{"compound": "L12 FeNi₃", "space_group": "Pm3̄m", "system": "(111) surface plane", "method": "PET-MAD, on structures that it relaxed and DFT didn't", "remark": "on (111), with the saddle 0.85 eV below the gas", "barrier to splitting gaseous H2 by a learned potential, which relaxed the structures [eV]": 0.00}